## TiCl4/Ni(111), clean surface, adsorbed as the whole molecule, 1.20 per square nanometre
r2SCAN+rVV10 results
remark: at best metastable, as a reacted form is lower in r2SCAN+rVV10
shortest Cl-Ni bond length between adsorbate and surface: 2.35 Å
shortest Ti-Ni bond length between adsorbate and surface: 2.10 Å
largest-magnitude change in Ti-Cl bond length on adsorption (signed): 0.268 Å